Q: What does r²SCAN+D4 give for an isolated sheet of CdCl₂ (cadmium chloride) (space group R3̄m) (1 ML) (remark: doubtful)?
A: The hole mass (harmonic mean over directions) is 1.121 m_e.

Task: estimate the PBE+D3(BJ) result for Al₄TeSe₂S (space group P3m1).
Answer: computed widest gap near the Fermi level 0.568 eV and computed gap between filled and empty levels 0.568 eV

Q: What does PBEsol give for Rb₃NaF₄ (space group Pm3̄m)?
A: The density is 3.616 g/cm³, the mean distance to the nearest neighbour is 2.732 Å, the lattice constant a is 5.465 Å, the mean distance from Na to its 6 nearest neighbours is 2.732 Å and the mean distance from Rb to its 6 nearest neighbours is 2.732 Å.

Q: What does PBEsol give for the (110) VNiSi surface (space group F4̄3m) (slab thickness = 5.7 Å)?
A: The work function is 4.7 eV.

Q: What does PBEsol give for O_N in Fe₃N (triiron nitride) (space group P6₃22) (substitution level 1/6)?
A: The density of states within about 0.4 eV of the Fermi level is 0.907 states/eV per atom, the spin polarisation near the Fermi level is -37.50 %, the net spin moment of the cell is 35.75 μB and the largest spin moment on one atom is 2.209 μB.

Q: What does LDA give for a neutral vanadium antisite on the magnesium site (site 1 of 2) in Mg₂GaVP₄ (space group I4̄) (32-atom simulation cell)?
A: The net spin moment of the cell is 2.926 μB and the largest spin moment on one atom is 1.856 μB.

In experiments on HfS2 (P-3m1), the band gap is 1.96 eV (n-type).
Task: estimate the PBE+D3(BJ) result for an isolated sheet of CdI2-type hafnium disulfide (1 ML).
Answer: computed band gap 1.2 eV

Task: estimate the PET-OMat-S+D3(BJ) (machine-learned potential) result for an isolated sheet of BiSbSe₂Te (space group R3m) (1 ML).
Answer: cleavage energy 0.4 J/m²

Q: What does PBE give for the (100) surface of SnSi (space group Pmma) (8.6 Å film, hydrogen-capped)?
A: The density of states within about 0.2 eV of the Fermi level is 0.043 states/eV per atom and the surface energy relative to the bulk and H2 molecules is 0.227 J/m².

Q: What does AM05 give for TlTiPSe₅ (space group C2/m)?
A: The formation energy is -0.6 eV per atom.

Q: What does PBE+D3(BJ) give for GaAl₄N₅ (space group Imm2) (remark: doubtful: it includes the strain energy of another functional's geometry)?
A: The formation energy is -1.3 eV per atom.

In the lab, bulk Mg2Si (antifluorite, Fm-3m) shows a band gap of 0.77 eV (0 K, indirect).
Task: estimate the RPBE result for the (111) cubic magnesium silicide surface (slab thickness = 18.3 Å).
Answer: computed band gap 0.4 eV

Task: estimate the PBEsol result for TiWRuCu (space group P4mm).
Answer: lattice constant a 3.112 Å, lattice constant c 5.768 Å, density 11.78 g/cm³, mean distance to the nearest neighbour 2.584 Å and shortest distance between two atoms 2.565 Å

Q: What does MACE-MPA-0 (machine-learned potential) give for Oᵢ× in ferroelectric lithium niobate (40-atom cell, chemical potentials of the pure elements)?
A: The formation energy is 1.4 eV.

Task: estimate the PET-OMat-S (machine-learned potential) result for Hg_Al (next to 3 As and 1 P) in Al₂PAs (space group P3m1) (substitution level 1/18).
Answer: substitution energy 1.9 eV

Q: What does LDA give for the (11-20) surface of NiAs-type CrSb (space group P63/mmc) (3.9 Å film)?
A: The density of states within about 0.2 eV of the Fermi level is 0.419 states/eV per atom, the spin polarisation near the Fermi level is 84.35 % and the largest spin moment on one atom is 3.545 μB.

Q: What does WC give for the (001) rock-salt hafnium nitride surface (space group Fm3̄m) (slab thickness = 6.8 Å)?
A: The density of states within about 0.2 eV of the Fermi level is 0.327 states/eV per atom.

Q: What does LDA give for the (110) B2 CoFe surface (space group Pm3̄m) (slab thickness = 10.1 Å)?
A: The density of states within about 0.2 eV of the Fermi level is 0.777 states/eV per atom, the spin polarisation near the Fermi level is -57.10 % and the largest spin moment on one atom is 2.794 μB.

Task: estimate the PBE result for FeB-type zirconium monosilicide.
Answer: density of states within about 0.4 eV of the Fermi level 0.301 states/eV per atom

Task: estimate the r²SCAN+D3(BJ) result for Al substituting for Si (site 5 of 5) in Ti8Si7Ge (space group P2/m) (1 in 14) (remark: doubtful: it includes the strain energy of another functional's geometry).
Answer: substitution energy 0.1 eV

Q: What does PET-MAD-S 1.6+D3(BJ) (machine-learned potential) give for In3GaP4 (space group P-43m)?
A: The bulk modulus is 70 GPa.

Q: What does LDA give for Ga₆P₅As (space group P3m1)?
A: The computed widest gap near the Fermi level is 0.981 eV and the computed gap between filled and empty levels is 0.981 eV.

Task: estimate the PBE+D3(BJ) result for BiSbSeTe₂ (space group P2₁/m).
Answer: formation energy -0.2 eV per atom

Q: What does PBEsol give for an isolated sheet of HfTiTe₄?
A: The work function is 4.8 eV.